First-principles data

- adsorbed Co monomer on clean NiSi(010) (Miller indices referred to the Pnma cell with shortest edge b), including reactive configurations with the surface: r2SCAN+rVV10 (remark: this method missed its lab check; it reacts with the surface, and a lower structure may well be missing; the thin slab distorts; the surface is metastable, as it has a lower form) adatom adsorption energy vs. free atom, sign chosen so that positive means bound 5.03 eV